Calculated properties

[HSE06 hybrid DFT] 4H-CSi, interstitial nitrogen atom (Nᵢ), in its lowest form at each charge (remark: not checked against measurements): lowest principal value of the elastic dipole (positive if it expands the crystal) (charge +1, Fermi level at the valence band top) = 7.7 eV, middle principal value of the elastic dipole (positive if it expands the crystal) (charge +1, Fermi level at the valence band top) = 9.7 eV, highest principal value of the elastic dipole (positive if it expands the crystal) (charge +1, Fermi level at the valence band top) = 27.6 eV